Simulation summary

1. F-doped Σ7 (21-30)[0001] symmetric tilt grain boundary of hcp Ru, most stable interstitial site, one solute atom per 0.61 nm²: r2SCAN meta-GGA (remark: this method missed its lab check) segregation energy relative to a substitutional site in bulk Ru (negative = favorable segregation) -2.02 eV